Calculated properties

Within transition-state theory on r2SCAN+rVV10, the reaction MoOCl4 → MoOCl3* + Cl* at a full inhibitor layer of butanethiol (bound by BuSH → C4H9* + S* + ½ H2; 2.7 per nm²), less one molecule per cell, on bare W(110) (1.48 nm² cell, gas at 10 Pa) (remark: not checked against measurements; other bonds change too; with estimated vibrations) is found to have a log10 of the reverse rate constant in s⁻¹ at 400 °C of 7.8.
Within PBE0-D3(BJ), the gas-phase reaction Co(CO)2(NO)(PH3) → Co(CO)2(NO) + PH3 is found to have an initial-state Co-P bond length for the ligand that is lost of 2.191 Å, a sum of Wiberg-Mayer bond orders to the leaving ligand of 0.37, a relaxed bond stiffness (inverse compliance) of the bond being cleaved of 129 N/m, a Σq_Bader over the atoms of the leaving ligand, reactant state of 0.16 e and an electronic dissociation energy to unrelaxed fragments of 146 kJ mol⁻¹.
Within r2SCAN+rVV10, one CO2 molecule in hydrogenated amorphous carbon (a-C:H, 36 at.% H, C₉₆H₅₄ cell) (at the top of the barrier in one periodic cell's bottleneck, closest contact 1.90 Å between O of the gas and H of the glass, opening centred 1.79 Å from the nearest atom of the undisturbed structure) (remark: the glass is a bond-switching model; for the intact gas, which may also react with the glass) is found to have an atoms-in-molecules (AIM) net molecular charge of -0.07 e, a longest intramolecular bond length of 1.169 Å, a largest shift in position of a host atom of 0.31 Å and a strain energy stored in the glass of 0.36 eV.
CF₂O* → CF₂* + O* on Co(0001) was studied in harmonic transition-state theory on optB88-vdW//rev-vdW-DF2 (remark: the same calculation in rev-vdW-DF2 missed its lab check on barriers), where its log10(kf/s⁻¹) at 200 °C equals 6.3, its log10(kf/s⁻¹) at 300 °C equals 7.5, its log10(kf/s⁻¹) at 400 °C equals 8.3, its log10 kb (s⁻¹ per site, unit coverages) at 300 °C equals 4.3 and its log10 γ at 300 °C, γ = reaction probability per gas-surface collision equals -4.7.
The reaction Sc(py)* + pyridine(g) → Sc(py)2* (py = pyridine) at a top Sc atom (originally bonded to 5 F) on ScF3(100) at its fivefold site (1.62 nm² cell) was studied in HSE06-D3(BJ)//r2SCAN+rVV10 (remark: not checked against measurements; a state may be metastable), where its ΔE_uptake of the ligand equals -0.21 eV.
the product complex of the gas-phase ligand exchange Hf(N(CH3)2)4 + AlH3 → HfH(N(CH3)2)3 + AlH2(N(CH3)2) (singlet) was studied in ωB97X-D3(BJ), where its Al-N internuclear distance for the bond formed in going from reactants to products equals 1.92 Å and its bond order (Mayer) of the Al–N bond formed on going from reactants to products equals 0.68.
Within r2SCAN-D4//ωB97X-D3(BJ), the gas-phase dissociative ionization e⁻ + IrF3(OH) → IrF2(OH) + F⁺ + 2 e⁻ (remark: not checked against measurements) is found to have a thermodynamic threshold (T = 0 K) of 21.67 eV.
Within LAK on r2SCAN geometries, an O atom (bonded to 1 Ga and 2 Zn; 2.78 Å from the defect) at an O vacancy (charge 0; the missing O was bonded to 1 In and 3 Zn; nearest metals Zn at 1.6 Å, In at 1.6 Å, Zn at 2.3 Å, Zn at 3.0 Å and Zn at 3.1 Å) in reduced-density amorphous InGaZnO₄ (ρ = 4.75 g cm⁻³) (remark: such values missed their lab check; a learned potential made the glass; includes a lasting rearrangement of the glass) is found to have a ¹⁷O NMR quadrupolar coupling parameter C_Q of 5.20 MHz.
Within r²SCAN, monoclinic ZrO₂ (P21/c) with compensating vacancies on 1.56% of the O sites and 6.25 cat.% Al successively filling adjacent cation planes perpendicular to the b axis of the polar phase (no applied stress or strain, modeled with a Zr₃₀Al₂O₆₃ cell) (remark: not checked against measurements) is found to have a minimum pseudocubic lattice parameter of 5.141 Å, an intermediate-length cell edge in the pseudocubic setting of 5.185 Å and a largest of the three pseudocubic cell lengths of 5.346 Å.
Within harmonic transition-state theory on rev-vdW-DF2, the reaction CH3CHC(O)CHC* + O* → CH3CC(O)CHC* + OH* on Ru(0001) (remark: this method missed its lab check on barriers) is found to have a base-10 logarithm of the per-site forward rate constant in s⁻¹ at 200 °C and unit coverages of -4.2, a base-10 logarithm of the per-site forward rate constant in s⁻¹ at 300 °C and unit coverages of -1.0, a base-10 logarithm of the per-site forward rate constant in s⁻¹ at 400 °C and unit coverages of 1.2 and a log10 kb (s⁻¹ per site, unit coverages) at 300 °C of 5.6.
Within r2SCAN+rVV10, Hf₀.₅Zr₀.₅O₂:Si (Pca2₁, Si on 6.25% of cation sites) (Hf₁₅Zr₁₅Si₂O₆₄ SQS (one configuration), (111) film, in-plane strain -2% biaxial, single domain, long axis labelled 1, polarization axis labelled 3 with its sense taken from the fluorite parent) (remark: not checked against measurements) is found to have an elastic stiffness constant C11 of 339 GPa, an elastic stiffness constant C22 of 401 GPa, an elastic stiffness constant C33 of 392 GPa, an elastic stiffness constant C23 of 146 GPa, an elastic stiffness constant C13 of 113 GPa and an elastic stiffness constant C12 of 148 GPa.
Within HSE06 on r2SCAN geometries, an H atom (neighbours Ga at 1.69 Å (which has 4 O), Ga at 1.69 Å (3 O); nearest O at 2.52 and 2.60 Å) at an O vacancy holding one H (charge 0; as H on metal; the missing O was bonded to 3 Ga; nearest metals Ga at 1.7 Å, Ga at 2.0 Å, Ga at 2.2 Å, Ga at 3.0 Å and Ga at 3.4 Å) in amorphous-phase Ga₂O₃ (remark: a learned potential made the glass; this form is never the stable one in HSE06) is found to have a l = 0 component of the spin population in the atom's PAW augmentation sphere of 0.028 electrons.